Simulation summary

Within r2SCAN-D4//ωB97X-D3(BJ), the gas-phase dissociative ionization e⁻ + ZnMe(NSi2H6) → ZnMe + NSi2H6⁺ (rearranged) + 2 e⁻ (remark: not checked against measurements) is found to have a thermochemical threshold energy at 0 K of 9.89 eV. Si₃N₄ [#176] (β-Si₃N₄-type lattice, equal triaxial tensile stresses) was studied in r2SCAN meta-GGA, where its triaxial modulus 3B (three times the bulk modulus) equals 765 GPa. Within PBE0-D4//rev-vdW-DF2, solid Ga(C11H24NOS)3 (C11H24NOS has SMILES CCN(CC)CC([O-])CSC(C)(C)C) (molecular crystal, space group P-1, 2 formula units per primitive cell) (remark: the same calculation in rev-vdW-DF2 missed its lab check on differences between like compounds) is found to have a static sublimation energy (no vibrations) of 173.3 kJ/mol, a sublimation enthalpy at 298 K (estimated as the static energy minus 2RT) of 168.3 kJ/mol and a D4 dispersion part of the static sublimation energy of 200.3 kJ/mol. An O atom (neighbours Zn at 1.90 Å (which has 3 O), Ga at 2.02 Å (5 O), Ga at 2.13 Å (5 O), In at 2.19 Å (6 O); 3.63 Å from the defect) at interstitial H (charge -1; as H on metal; nearest metals Ga at 1.6 Å, Ga at 2.4 Å, Zn at 2.4 Å, Ga at 2.8 Å and Zn at 2.9 Å) in amorphous In-Ga-Zn oxide (In:Ga:Zn = 1:3:2) was studied in r2SCAN meta-GGA (remark: not checked against measurements; a learned potential made the glass; usually not the lowest form at this charge; includes a lasting rearrangement of the glass; without the cell's charged background, about 0.2 eV higher per unit of positive charge; with the core hole its sign may differ), where its initial-state O 1s binding-energy shift (relative to its element's mean in the defect-free film) equals 0.24 eV and its initial-state O 1s binding-energy shift (relative to the same atom without the defect) equals 0.88 eV. Within PBEsol at r2SCAN's lattice, interstitial nitrogen (Nᵢ) in diamond cubic Si (charge +1, C2v symmetry, local vibrational mode: the highest of 2, mainly a stretch of Si-N) is found to have a harmonic wavenumber (64-site cell, one k-point) of 844 cm-1. An In atom (with a share of the trapped electrons; neighbours O at 2.21, 2.24, 2.30, 2.47 and 2.63 Å; nearest metal Zn at 2.73 Å; 3.31 Å from the defect) at interstitial H (charge -1; as a hydroxyl; nearest metals Ga at 2.3 Å, Ga at 2.8 Å, In at 2.9 Å, Zn at 2.9 Å and In at 3.3 Å) in amorphous In-Ga-Zn oxide (In:Ga:Zn = 2:2:1) was studied in LAK on r2SCAN geometries (remark: such values missed their lab check, which had only other elements; a learned potential made the glass; metals trap two of the electrons, and in HSE06 such forms are almost never as stable as charge +1; includes a lasting rearrangement of the glass), where its quadrupole coupling C_Q of ¹¹⁵In equals -328 MHz and its field-gradient asymmetry η equals 0.28. O_i in low-density a-InGaZnO₄ (ρ = 4.75 g/cm³) (Q = -1, O coordination: 1 × Ga at 1.84 Å, 2 × In at 2.09, 2.21 Å) was studied in r2SCAN meta-GGA (remark: a learned potential made the glass), where its Bader charge of that O equals -1.29 e. HfHN adsorbed on the Hf/N termination of HfN(100) was studied in r2SCAN+rVV10//rev-vdW-DF2 (remark: the same calculation in rev-vdW-DF2 missed its lab check; the program warned about an electronic state), where its formation energy (against Hf(s), NH3(g) and H2(g)) equals -0.70 eV. Within LAK on r2SCAN geometries, an O atom (bonded to 1 In, 1 Ga and 2 Zn; to 1 Ga and 2 Zn without the defect; 2.46 Å from the defect) at interstitial H (charge -1; as a hydroxyl; nearest metals Zn at 2.4 Å, Zn at 2.4 Å, In at 2.7 Å, In at 2.7 Å and Ga at 2.7 Å) in amorphous In-Ga-Zn oxide (In:Ga:Zn = 5:1:3) (remark: such values missed their lab check; a learned potential made the glass; it may ionize in a larger cell; metals trap two of the electrons, and in HSE06 such forms are almost never as stable as charge +1) is found to have a quadrupole coupling C_Q of ¹⁷O of -2.77 MHz. Within rev-vdW-DF2//r2SCAN+rVV10, the reaction SiH3(g) + H* → SiH4(g) (abstraction by a radical) at a surface Ge atom next to Ge on H-covered Si(001)-2×1 (2.36 nm² cell) (remark: not checked against measurements) is found to have an adsorption energy before reaction (negative if bound) of -0.22 eV, a reaction energy (from the separated reactants to the separated products) of -0.86 eV, a reaction energy (from the separated reactants to the adsorbed products, before desorption) of -1.09 eV and a desorption energy of the gaseous product of 0.22 eV. gaseous NiO2 (name: nickel dioxide) was studied in B2GP-PLYP-D3(BJ)//ωB97X-D3(BJ) (remark: the singlet is spin-contaminated, so the true gap may differ much; a ground state's spin is unsure), where its electronic energy of the singlet relative to the quintet equals 0.61 eV. Within DFT-LDA, Pca2₁ HfO₂ with 12.5% Al on cation sites and 6.25% F on anion sites (0 GPa, Hf₂₈Al₄O₆₀F₄ quasirandom supercell, single configuration, single domain, 1-axis on the long axis, 3-axis on the polarization vector as defined from cubic fluorite) (remark: not checked against measurements; a more distorted form of the stress-free polar phase is lower) is found to have an elastic constant C44 of 83 GPa, an elastic constant C55 of 75 GPa and an elastic constant C66 of 105 GPa. Within LAK on r2SCAN geometries, an H atom (of a hydroxyl; nearest O at 1.001 and 1.63 Å; its O has Zn at 2.06 Å (which has 4 O), Zn at 2.11 Å (4 O), In at 2.25 Å (6 O)) at interstitial H (charge +1; as a hydroxyl; nearest metals Zn at 2.4 Å, Zn at 2.5 Å, In at 2.5 Å, Zn at 2.5 Å and Ga at 2.6 Å) in amorphous InGaZnO_x (In/Ga/Zn molar ratio 5/1/6) (remark: such values missed their lab check, which had only other elements; a learned potential made the glass) is found to have a quadrupole coupling C_Q of ²H of 0.185 MHz and a field-gradient asymmetry η of 0.07. an isolated pair of neutral B and N atoms (lowest electronic state found) was studied in scalar-relativistic r2SCAN, where its highest occupied orbital energy (0.6 Å apart) equals -5.41 eV, its highest occupied orbital energy (0.7 Å apart) equals -6.88 eV, its highest occupied orbital energy (0.8 Å apart) equals -7.05 eV, its highest occupied orbital energy (0.9 Å apart) equals -7.43 eV, its highest occupied orbital energy (1 Å apart) equals -8.09 eV and its highest occupied orbital energy (1.1 Å apart) equals -8.52 eV. Within r2SCAN+rVV10//rev-vdW-DF2, the reaction Rh(Me-amd)(CO)2* → Rh(CH3NC(CH3)NCH2)(CO)2* + H* on Al/Rh-terminated RhAl(110) (Me-amd: N,N'-dimethylacetamidinate) (remark: the same calculation in rev-vdW-DF2 missed its lab check) is found to have an activation barrier from the adsorbed reactant of 0.92 eV and an energy of the transition state relative to the gas-phase reactant of -2.50 eV. Within DD-RSH-CAM, a substitutional lead impurity at the gallium site (PbGa) in zinc-blende GaAs (remark: a charge may not be stable; this method missed its lab check on levels) is found to have an emission width at 300 K (hole capture at charge 0) of 0.23 eV. the reaction SiH2I2* → SiH2I* + I* on Mo(111) was studied in optB88-vdW//rev-vdW-DF2 (remark: the same calculation in rev-vdW-DF2 missed its lab check; it probably has a faster way to split; no saddle, as the path falls straight to the products; a reactant or product has no intact minimum; further bonds break past the saddle), where its energy of the proposed path's top above the adsorbed reactant equals 0.27 eV and its energy of the proposed path's top relative to the gas-phase reactant equals -1.06 eV. YPd intermetallic [#63] (r2SCAN-optimized geometry with lattice parameters a < c < b) was studied in DFT (PBEsol), where its ballistic conductance per area (across the (111) plane) equals 0.667 ×10¹⁵ S/m². Within ωB97M-V//ωB97X-D3(BJ), gaseous BiF2⁻ (triplet, anion of: bismuth difluoride) (remark: a ground state's spin is unsure) is found to have an electronic energy of the singlet relative to the triplet of -0.04 eV. An O atom (bonded to 1 Ga and 3 Zn; 2.77 Å from the defect) at an O vacancy (charge 0; the missing O was bonded to 1 Ga and 3 Zn; nearest metals Ga at 1.6 Å, Zn at 1.8 Å, Zn at 2.5 Å, Zn at 2.7 Å and Ga at 3.6 Å) in amorphous Ga-Zn oxide (Ga:Zn = 1:1) was studied in r2SCAN meta-GGA (remark: such values missed their lab check; a learned potential made the glass), where its quadrupole coupling C_Q of ¹⁷O equals 1.97 MHz and its field-gradient asymmetry η equals 0.55. the reaction SiClN(CH3)2* → SiN(CH3)2* + Cl* on Si/Ti-terminated Ti5Si3(0001) was studied in harmonic transition-state theory on r2SCAN+rVV10//rev-vdW-DF2 (remark: the same calculation in rev-vdW-DF2 missed its lab check on barriers; run without spin, with rev-vdW-DF2's change with spin added; the program warned about an electronic state), where its log10 of the forward rate constant in s⁻¹ (200 °C) equals -1.1, its log10 of the forward rate constant in s⁻¹ (300 °C) equals 1.4, its log10 of the forward rate constant in s⁻¹ (400 °C) equals 3.2 and its log10 of the backward rate constant in s⁻¹ (300 °C, per site at unit coverages) equals -7.2. One impact of a neutral 25 eV He atom on bare W(100) (incident along the normal, on a line that passes 1.08 Å from W at the top and 1.44 Å from W 1.5 Å below the top, slab at 0 K, depths below the host's highest atom, negative above it) was studied in r2SCAN molecular dynamics (remark: one trajectory, not a mean), where its distance from the projectile to its nearest atom (at 12.4 fs) equals 1.43 Å, its distance from the projectile to its nearest atom (at 15.1 fs) equals 1.13 Å, its distance from the projectile to its nearest atom (at 19.1 fs) equals 1.08 Å, its distance from the projectile to its nearest atom (at 20.6 fs) equals 1.28 Å, its distance from the projectile to its nearest atom (at 28.7 fs) equals 1.23 Å and its distance from the projectile to its nearest atom (at 33.5 fs) equals 2.00 Å. Interstitial hydrogen next to a substitutional zinc impurity at the indium site (Hᵢ–Zn_In) in c-In₂O₃ (charge 0, C1 symmetry, local vibrational mode: the 2nd highest of 3, a bend or wag of H across its bond to O) was studied in PBEsol at r2SCAN's lattice, where its harmonic wavenumber equals 1132 cm-1. a 6-atom Co cluster on Ag(111) (unreacted with the surface) was studied in RPBE (remark: the same calculation in r2SCAN+rVV10 missed its lab check), where its energy of the heaped or upright form less the flat-lying form equals -0.35 eV.